Calculated properties

## rhombohedral HgMnF6 in R-3, No. 148, neutral F interstitial, 32-atom cell, from the pure elements
DFT (r2SCAN) results
ΔEf: 0.90 eV

## monoclinic In3GaAl2P6 in Cm, No. 8, neutral antisite P on the Al sublattice (site 2 of 2), 36-atom cell, from the pure elements
DFT (LDA) results
remark: doubtful: it includes the strain energy of another functional's geometry
ΔEf: 2.97 eV

## In5Bi2Te in Fmm2, neutral In vacancy (next to 4 In and 1 Te), 32-atom cell, from the pure elements
DFT (r2SCAN) results
ΔEf: 0.33 eV

## Ga6N3P2As in Pm, neutral N vacancy (site 1 of 3), 24-atom cell, from the pure elements
PET-OMAD-S (machine-learned potential) results
ΔEf: 2.28 eV

## monoclinic LiAuP2 in Cc, No. 9, neutral vacancy on the P sublattice (4-fold site), 32-atom cell, from the pure elements
hybrid DFT (HSE06) results
remark: doubtful: it includes the strain energy of another functional's geometry
ΔEf: 2.19 eV

## rhombohedral TiTa5C3 in R3, No. 146, neutral vacancy on the Ta sublattice (site 2 of 3), 36-atom cell, from the pure elements
DFT-PBEsol results
ΔEf: 5.64 eV

## monoclinic SrCa3Zn in Cm, No. 8, neutral antisite Zn on the Sr sublattice (12-fold site), 30-atom cell, from the pure elements
hybrid DFT (HSE06) results
remark: doubtful: it includes the strain energy of another functional's geometry
ΔEf: 0.51 eV

## Ti2WTa2C5 in R-3m, neutral Ta vacancy, 40-atom cell, from the pure elements
rMS-RPBEl results
remark: doubtful: it includes the strain energy of another functional's geometry
ΔEf: 4.97 eV

## Cd3STe2 in Imm2, neutral Li interstitial, 30-atom cell, from the pure elements
DFT (r2SCAN) results
ΔEf: -0.10 eV

## tetragonal Ta2NbSb in P4_2/mmc, No. 131, neutral antisite Nb on the Ta sublattice, 32-atom cell, from the pure elements
PET-OMat-S (machine-learned potential) results
ΔEf: -0.22 eV

## Ta4CuTe4Se4 in F-43m, neutral Se-on-Te antisite, 52-atom cell, from the pure elements
TM results
remark: doubtful: it includes the strain energy of another functional's geometry
ΔEf: -0.22 eV

## monoclinic Ti10CuSb5 in C2, No. 5, neutral vacancy on the Ti sublattice (15-fold site), 32-atom cell, from the pure elements
DFT (r2SCAN) results
ΔEf: 1.82 eV

## trigonal In5GaSe4S2 in P3m1, No. 156, neutral Ga interstitial, 36-atom cell, from the pure elements
DFT (LDA) results
remark: doubtful: it includes the strain energy of another functional's geometry
ΔEf: 1.12 eV

## orthorhombic ordered Zr0.625Ti0.375N in Cmm2, No. 35, neutral vacancy on the N sublattice (site 2 of 4), 32-atom cell, from the pure elements
r2SCAN+D3(BJ)-ATM results
ΔEf: 3.36 eV

## monoclinic NbW3S6Te2 in Cm, No. 8, neutral vacancy on the S sublattice (site 2 of 6), 24-atom cell, from the pure elements
HSE06+D3(BJ) results
remark: doubtful: it includes the strain energy of another functional's geometry
ΔEf: 4.13 eV

## tetragonal K4W2OCl10 in I4/mmm, No. 139, neutral vacancy on the K sublattice (10-fold site), 34-atom cell, from the pure elements
r2SCAN+SOC results
remark: doubtful: it includes the strain energy of another functional's geometry
ΔEf: 2.82 eV